First-principles data

RbKAg2Te2 (P-3m1), (11-20) surface, 9.5 Å film / GGA-PBEsol / ionization energy: 4.5 eV
Mg14InSn (P4/mmm), silver replacing magnesium (Ag(Mg)) (site 2 of 5), 1 out of 28 / r²SCAN / density of states within about 0.4 eV of the Fermi level: 0.365 states/eV per atom